Calculated properties

A V(Ge)⁰ center (site 2 of 3) in Sn2Si4C3Ge3 (Pm, No. 6) (24-atom simulation cell) was studied in r2SCAN, where its average DOS within approximately ±0.4 eV of the Fermi level equals 0.181 states/eV per atom.
Al2NbSr3O9 (P-3m1, No. 164) was studied in r2SCAN, where its average DOS within approximately ±0.4 eV of the Fermi level equals 0.344 states/eV per atom.
Within PBEsol, an Au(Ag) center in ZnAgYLa (F-43m, No. 216) (1 out of 8) is found to have an average DOS within approximately ±0.4 eV of the Fermi level of 1.016 states/eV per atom.
Within mBEEF, a Se(W) center in WP2 (Cmc21, No. 36) (1 out of 12) is found to have an average DOS within approximately ±0.4 eV of the Fermi level of 0.177 states/eV per atom.
Within PBEsol, a neutral Ir vacancy in V6IrAl (Pm-3) (32-atom cell) is found to have an average DOS within approximately ±0.4 eV of the Fermi level of 1.101 states/eV per atom.
Within PBEsol, a neutral C vacancy (next to 6 Ti) in HfNbTi3C5 (I4mm) (50-atom cell) is found to have an average DOS within approximately ±0.4 eV of the Fermi level of 0.240 states/eV per atom.
Within MS-PBEl, an In(Pd)⁰ center in InPd2Hf (P4/mmm, No. 123) (32-atom simulation cell) is found to have an average DOS within approximately ±0.4 eV of the Fermi level of 0.418 states/eV per atom.
A V(Ni)⁰ center (10-fold site) in Ni12Ti (I4/mmm, No. 139) (26-atom simulation cell) was studied in r2SCAN, where its average DOS within approximately ±0.4 eV of the Fermi level equals 1.226 states/eV per atom, its spin polarization near EF equals -60.93 %, its net spin magnetisation per cell equals 12.52 μB and its max. atomic spin moment ms equals 0.724 μB.
Within HISS, a V(Mn)⁰ center in Al2AgMn (P4/mmm, No. 123) (32-atom simulation cell) is found to have an average DOS within approximately ±0.4 eV of the Fermi level of 0.236 states/eV per atom, a spin polarization near EF of -3.37 %, a net spin magnetisation per cell of 22.95 μB and a max. atomic spin moment ms of 3.776 μB.
A Te(As) center in AlIn3N3As (Pm, No. 6) (1 out of 4) was studied in HSE06, where its average DOS within approximately ±0.4 eV of the Fermi level equals 0.088 states/eV per atom.
A S(Te)⁰ center in Zr2Hf3S8Te2 (P-3m1, No. 164) (45-atom simulation cell) was studied in r2SCAN, where its average DOS within approximately ±0.4 eV of the Fermi level equals 0.191 states/eV per atom.
Within BEEF-vdW, SnAu2Gd2 (P4/mbm, No. 127) is found to have an average DOS within approximately ±0.4 eV of the Fermi level of 1.280 states/eV per atom, a spin polarization near EF of -61.63 % and a max. atomic spin moment ms of 6.755 μB.
Within HISS, Re substituting for Pd in L12 PdCu3 (Pm-3m) (1 in 8) is found to have an average DOS within approximately ±0.4 eV of the Fermi level of 0.292 states/eV per atom.
A neutral Ni vacancy in Rh2NiInC (P4/mmm) (30-atom cell) was studied in HSE06, where its average DOS within approximately ±0.4 eV of the Fermi level equals 0.280 states/eV per atom.
Within HISS, Cd substituting for Pd (site 4 of 5) in Mg3Pd12Ga (P4/mmm) (1 in 24) is found to have an average DOS within approximately ±0.4 eV of the Fermi level of 0.351 states/eV per atom.
A Hf(Ti) center (site 2 of 3) in AlCu2Ti (P4mm, No. 99) (1 out of 12) was studied in PBEsol, where its average DOS within approximately ±0.4 eV of the Fermi level equals 0.462 states/eV per atom.
Co5RuTa2 (Cmmm, No. 65) was studied in AM05, where its average DOS within approximately ±0.4 eV of the Fermi level equals 1.151 states/eV per atom.
Cr substituting for V in V2MoSi (P42/mmc) (1 in 16) was studied in r2SCAN (remark: doubtful: the average over energy may be far from the value at the Fermi level itself, and can even change the other way), where its average DOS within approximately ±0.4 eV of the Fermi level equals 0.645 states/eV per atom.
Within optB88-vdW, an As(Se) center in PtTaSe2Te2 (P-3m1, No. 164) (1 out of 8) is found to have an average DOS within approximately ±0.4 eV of the Fermi level of 0.418 states/eV per atom.
Nb3B2 (P4/mbm, No. 127) was studied in r²SCAN+rVV10, where its average DOS within approximately ±0.4 eV of the Fermi level equals 0.302 states/eV per atom.
Within HSE06, Sc6O5 (C2/m, No. 12) is found to have an average DOS within approximately ±0.4 eV of the Fermi level of 0.394 states/eV per atom.
Within HSE06, a V(Y)⁰ center in Al3NiY3Ge2 (P31m, No. 157) (27-atom simulation cell) is found to have an average DOS within approximately ±0.4 eV of the Fermi level of 0.339 states/eV per atom.
A Nb(Ti)⁰ center in NbTi2Si2 (P4/mbm, No. 127) (30-atom simulation cell) was studied in HISS, where its average DOS within approximately ±0.4 eV of the Fermi level equals 0.313 states/eV per atom.
Within HSE12s+SOC, Sn2Al2La (Fmmm, No. 69) is found to have an average DOS within approximately ±0.4 eV of the Fermi level of 0.594 states/eV per atom.